DFT results

rVV10 gives Sn6SSeTe4 in P3m1 (on the lattice of Ge6SSeTe4) a mean nearest-neighbour (NN) spacing of 2.984 Å and a first-shell ⟨d⟩ at the Sn site of 2.984 Å.

PBEsol+DMFT gives PdNi<sub>2</sub>Tl in P4/mmm, no. 123 a maximum long-time d-shell magnetic moment in the paramagnetic phase of 0.361 Bohr magnetons, a max. d-shell μ<sub>inst</sub> of 1.011 Bohr magnetons and a mass enhancement m*/m of 2.391.

rSCAN predicts that Hf2CTe in R-3m (remark: doubtful: it includes the strain energy of another functional's geometry) has a formation enthalpy of -0.9 eV atom⁻¹.

r2SCAN meta-GGA gives Li<sub>2</sub>Nb<sub>2</sub>Se<sub>3</sub>S in P3m1, no. 156 (-3% [11-20] uniaxial strain) a volume per atom of 17 Å^3/atom.

DFT (PBEsol) gives Mg<sub>4</sub>ZnO<sub>5</sub> in R-3m, no. 166 ((0001) plane strained biaxially by -1.6%) a volume per atom of 9 Å^3/atom.

DFT-LDA predicts that VB<sub>3</sub> in R-3m, no. 166 has an electronic density of states near the Fermi level (within about 0.2 eV) of 0.252 states/eV per atom.

GW (G₀W₀@r²SCAN) predicts that Cs<sub>2</sub>AlH<sub>5</sub> in P4/mmm, no. 123 has a calculated lowest direct band-gap energy E<sub>dir</sub> of 4.841 eV.

DFT (PBEsol) predicts that SnHf<sub>2</sub>SiO<sub>8</sub> in Immm, no. 71 has a volume per atom of 11 Å^3/atom.

r²SCAN+SOC predicts that Ti3MoSi2 in Cmmm (remark: doubtful: it includes the strain energy of another functional's geometry) has a formation enthalpy of -0.6 eV atom⁻¹.

DFT (PBEsol) predicts that MoSi2-type AlAu<sub>2</sub> has an electronic density of states near the Fermi level (within about 0.2 eV) of 0.238 states/eV per atom and a Fermi-surface average of v<sub>F</sub> of 11.50 10⁵ m/s.

DFT (PBEsol) predicts that Hf8AlPb3 in P422 has an electronic density of states near the Fermi level (within about 0.4 eV) of 0.587 states/eV per atom, a polycrystalline shear modulus in the Voigt-Reuss-Hill approximation of 65.65 GPa, a VRH Young's modulus of 163.3 GPa, a highest phonon frequency at q = 0 for the cell used in the calculation of 330.4 1/cm, a VRH Poisson's ratio of 0.243 and a longitudinal sound velocity v<sub>l</sub> (polycrystalline) of 3.848 km s⁻¹.

B3PW91 gives KLuO2 in P63/mmc a calculated energy gap of 5.7 eV.

HSE06 hybrid DFT predicts that Sn<sub>4</sub>Si<sub>3</sub>Ge<sub>3</sub> in Cm, no. 8 has a calculated energy gap of 0.5 eV.

RPA@r²SCAN predicts that LaOsGe<sub>3</sub> in I4mm, no. 107 (remark: doubtful: it includes the strain energy of another functional's geometry) has a formation enthalpy of -0.5 eV atom⁻¹.

MACE-MPA-0 (machine-learned potential) predicts that cubic CaZrF6 in Fm-3m has a volume per atom of 20 Å^3/atom.

optB86b-vdW gives Nb3W2Mo2 in R-3m a calculated energy gap of 0.0 eV.